Calculated properties

Calculations on a neutral missing silicon atom (site 6 of 6) in ordered Si₀.₅Sn₀.₅ (Pmm2) (24-site supercell) with r2SCAN yield a theoretical occupied-unoccupied gap of 0.000 eV.
With HSE06, we obtain for a neutral missing arsenic atom (8-fold site) in KBe₄As₃ (P4/mmm) (32-site supercell) a theoretical occupied-unoccupied gap of 0.000 eV and a largest on-site spin moment of 0.039 Bohr magnetons.
With PBEsol, we obtain for substitutional carbon on the nitrogen site (site 1 of 8) in ordered In₀.₂₅Ga₀.₃₇₅Al₀.₃₇₅N (R3m) (dopant: C, 12.5%) a theoretical occupied-unoccupied gap of 0.000 eV.
With MS0, we obtain for a neutral missing antimony atom in ordered Ba₀.₅Sr₀.₅AgSb (P3̄m1) (24-site supercell) (remark: doubtful: the moment doesn't fit the electron count, so bands are partly filled on this k-mesh) a theoretical occupied-unoccupied gap of 0.000 eV.
Calculations on Cr substituting for Cu in Cu2CdSnTe4 (I-42m) (1 in 8) with PBEsol (remark: doubtful: the moment doesn't fit the electron count, so bands are partly filled on this k-mesh) yield a theoretical occupied-unoccupied gap of 0.000 eV.
With HSE06, we obtain for a neutral missing phosphorus atom (site 4 of 6) in In₄GaAlP₆ (P3m1) (48-site supercell) a theoretical occupied-unoccupied gap of 0.000 eV.
With HSE06, we obtain for a neutral missing chlorine atom (site 2 of 2) in Cs₂NiCl₅ (I4mm) (32-site supercell) a theoretical occupied-unoccupied gap of 1.571 eV, a total spin moment per cell of 5 Bohr magnetons and a largest on-site spin moment of 1.679 Bohr magnetons.
With PBEsol, we obtain for substitutional hafnium on the yttrium site in Y₃In₃ZrTe₈ (R3̄m) (on 1 of 6 sublattice sites) a theoretical occupied-unoccupied gap of 0.000 eV.
Calculations on neutral antisite germanium on the silicon sublattice in ordered Sn₀.₁₂₅Ge₀.₇₅Si₀.₁₂₅ (Amm2) (32-site supercell) with PBEsol yield a theoretical occupied-unoccupied gap of 0.000 eV.
With TASK, we obtain for substitutional sulfur on the phosphorus site in CoPSe (P2₁/c) (on 1 of 8 sublattice sites) a theoretical occupied-unoccupied gap of 0.000 eV.
Calculations on substitutional gold on the magnesium site (site 1 of 2) in clinopyroxene MgGeO₃ (C2/c) (on 1 of 8 sublattice sites) with HSE06 yield a theoretical occupied-unoccupied gap of 1.962 eV, a total spin moment per cell of 1 Bohr magnetons and a largest on-site spin moment of 0.584 Bohr magnetons.
With r2SCAN, we obtain for substitutional palladium on the niobium site in fergusonite YNbO₄ (C2/c) (on 1 of 8 sublattice sites) a theoretical occupied-unoccupied gap of 0.489 eV.
With sX-LDA, we obtain for a neutral missing silver atom in Ca₄AuAgN₂ (Pm) (32-site supercell) a theoretical occupied-unoccupied gap of 0.000 eV.
Calculations on In3Al3As2Sb4 (Cm) with LDA yield a theoretical occupied-unoccupied gap of 0.000 eV.
Calculations on substitutional arsenic on the sulfur site in MnHgC₄N₄S₄ (I4̄) (on 1 of 8 sublattice sites) with r²SCANh yield a theoretical occupied-unoccupied gap of 1.800 eV, a total spin moment per cell of 11 Bohr magnetons and a largest on-site spin moment of 4.448 Bohr magnetons.
Calculations on neutral antisite sulfur on the germanium sublattice (site 3 of 5) in SnGe₅SSe₅ (Pm) (24-site supercell) with HSE06 yield a theoretical occupied-unoccupied gap of 0.000 eV.